First-principles data

Q: What does HSE06 give for MgMnTeO6 (P-31c)?
A: The largest atomic moment is 2.58 μB, the magnetisation is 0.00 T and the lead of parallel spins over the best other order is -3 meV per magnetic atom.

Task: estimate the r2SCAN+U result for BaCr₂VO₆ (C2/m).
Answer: largest atomic moment 2.40 μB, magnetisation 0.00 T and lead of parallel spins over the best other order -22 meV per magnetic atom